Q: What does PBE give for Sr2BiTaO6 (P4/mmm) (remark: without LO-TO splitting)?
A: The highest zone-center phonon frequency is 740 cm⁻¹.

Q: What does PBEsol give for monoclinic La2Si2O7 (lanthanum disilicate) (P2_1/m) ((001)-plane biaxial strain: +1.5%, cell clamped out of plane) (remark: without LO-TO splitting)?
A: The highest zone-center phonon frequency is 981 cm⁻¹.